DFT results

Within DFT-r2SCAN, a free-standing 2D crystal of Al₄TeSeO₂ (remark: doubtful) is found to have a conduction band minimum below the vacuum level of 3.97 eV.

Within DFT-PBEsol, a slab model of the (010) surface of MoWTa (about 14 Å thick (on the ordered crystal's own axes), with Ru for the outermost Mo) is found to have an average DOS within approximately ±0.2 eV of the Fermi level of 0.654 states/eV per atom.

tetragonal perovskite SnSrO₃ was studied in r2SCANh, where its calculated bandgap equals 2.92 eV. In the lab, SnSrO3 (Pnma) shows a band gap of 4.0 eV (approximate value).

The (110) surface of MoCrAl (I4mm) (10.8 Å film) was studied in DFT-PBE (remark: doubtful), where its WF equals 4.89 eV.

Within DFT-r2SCAN, a tin-on-antimony substitution (Sn_{Sb}) (next to 4 Al) in Al₃GaPSb₂As (#6) (1 in 8) is found to have an energy of substitution of 1.41 eV.

Within DFT-PBEsol, the (112̄0) surface plane of Bi₂Mg₂Sr (#164) (7.2 Å film) is found to have a surface energy σ of 0.61 J m⁻².

Within DFT-r2SCAN, Pd substituting for Rh in delafossite CuRhO2 (R-3m) (14.3% Pd) (remark: doubtful) is found to have a net spin magnetic moment per cell of 1 μB and a largest single-site spin moment (m_max) of 0.668 μB.

Within SCAN, neutral interstitial sulfur (Sᵢ) in ordered SnS₁.₅Se₀.₅ (#2) (24-atom cell, from the pure elements) (remark: doubtful: it includes the strain energy of another functional's geometry) is found to have a ΔEf of 1.79 eV.

Within DFT-PBE, a silicon-on-nitrogen substitution (Si_{N}) in NaNO₃ (#155) (1 in 9) is found to have a net spin magnetic moment per cell of 0.956 μB and a largest single-site spin moment (m_max) of 0.133 μB.

Within DFT-PBE, a neutral missing niobium atom (v_{Nb}) in ordered Ta₀.₇₅Nb₀.₂₅C (#123) (32-atom cell) is found to have an average outward movement of the atoms coordinating the defect site of 0.018 angstrom and a maximum displacement of a host atom from its unrelaxed position of 0.083 angstrom.

The (010) surface plane of ordered Hf₀.₅Zr₀.₅O₂ (#59) (3.6 Å film) was studied in DFT-PBE, where its ionization energy equals 6.06 eV.

Within DFT-PBE, the (010) surface plane of Al₃Ni (#11) (8.6 Å film) (remark: doubtful: it includes the strain energy of another functional's geometry) is found to have a surface energy σ of 1.24 J m⁻².

Within DFT-r2SCAN, the (110) surface of half-Heusler ScNiSb (F-43m) (4.3 Å film) is found to have a surface energy σ of 1.42 J m⁻².

Sn₂Pb₂Se₃S (#139) was studied in rev-vdW-DF2 (remark: doubtful: it includes the strain energy of another functional's geometry), where its mixing energy relative to PbSnS₂ and PbSnSe₂ in the Pmm2 structure equals 4.444 meV atom⁻¹.

A neutral Co vacancy in CoNiCu (P3m1) (27-atom cell) was studied in DFT-PBE, where its average DOS within approximately ±0.4 eV of the Fermi level equals 1.065 states/eV per atom, its spin polarization near the Fermi level equals -65.10 %, its net spin magnetic moment per cell equals 19.05 μB and its largest single-site spin moment (m_max) equals 1.803 μB.

Within PET-MAD-S 1.6+D3(BJ) (machine-learned potential), a free-standing 2D crystal of α-TiNI (#59) (1 layer) is found to have a formation energy from the elements of -1.47 eV per atom.